* Sn2HgBi2 (P-1, no. 2), (001) slab, 11.5 Å slab: optB86b-vdW DOS near E_F (about ±0.2 eV) 0.575 states/eV per atom
* ZnTe2V2O10 (P-1), neutral O vacancy (site 1 of 5), 30-atom cell: HSEsol theoretical HOMO-LUMO energy gap ΔE_HL 2.019 eV, net spin magnetic moment per cell 2 Bohr magnetons
* Ba6IrPtAu2 (R3, no. 146), mercury atom occupying a gold lattice site (Hg_Au) (site 2 of 2), Hg doping level: 25%: DFT-HSE06 DOS near E_F (about ±0.4 eV) 0.568 states/eV per atom
* Cd5ZnSe6 (P1, no. 1), neutral vacant selenium site (Va_Se) (site 4 of 6), 24-atom host supercell: DD-RSH-CAM theoretical largest E_g near the Fermi energy 1.896 eV, theoretical HOMO-LUMO energy gap ΔE_HL 1.896 eV